DFT results

r2SCAN predicts that an In atom (bonded to 5 O at 2.04 to 2.32 Å) in amorphous indium gallium zinc oxide with an atomic ratio of In:Ga:Zn = 10:1:1 (pristine structure from quench run 6) (remark: such values missed their lab check, which had only other elements; a learned potential made the glass) has a quadrupole coupling C_Q of ¹¹⁵In of -196 MHz and a field-gradient asymmetry η of 0.77.

PBE0-D3(BJ)//ωB97X-D3(BJ) gives gas-phase GeH4 oxidative addition to the (acac)Rh fragment giving (acac)RhH(GeH3) (acac: acetylacetonate) (remark: the same calculation in ωB97M-V missed its lab check on transition metals' reaction enthalpies; a ground state's spin is unsure; a species has a lower, rearranged form; the bond is only partly broken in the product) a reaction enthalpy at 298 K of -154.1 kJ/mol.